When selenium dioxide (SeO2) (space group P212121) is calculated with r2SCAN, the incompressibility is 20 GPa.
We ran PBEsol on BaPtAu4 (space group Cmmm) (at 2 GPa) and found that its density of states within about 0.2 eV of the Fermi energy is 0.281 states/eV per atom.
When LiFe2IO6 (space group R3) is calculated with PBEsol+SOC, the magnetic moment per atom is 0.0 μB per atom.
We ran PBEsol on Li2HgSiSe2Te2 (space group Fmm2) (+1.2% shear strain between [010] and [100]) (remark: without LO-TO splitting) and found that its ω_max(Γ) is 401 cm-1.
When CsTlCuAgBr3Cl (space group P1) is calculated with PBEsol, the incompressibility is 9 GPa.
When ZrPd2Cu (space group I4/mmm) is calculated with r2SCAN+SOC, the ΔE_f is -0.6 eV atom⁻¹.
We ran HSE06 on RbCN (space group Pmmn) (at the lattice parameters of KCN) and found that its computed minimum vertical band gap is 6.961 eV.
We ran r2SCAN on Pd3LiAg2O6 (space group P2/m) and found that its density of states within about 0.4 eV of the Fermi energy is 0.358 states/eV per atom.